O_i in amorphous InGaZnO4, at a site where it rests at charge 0 as a peroxide ion, with O bonded to Ga at 1.91 Å, In at 2.13 Å, and O bonded to In at 2.19 Å, In at 2.33 Å, Fermi level at the conduction band minimum, against ½O2 by r²SCAN (remark: a learned potential made the glass; not checked against measurements, and a related check on crystals missed; a single hole may be bound too weakly; one site in one model) -> ΔE_f (charge -1) 0.03 eV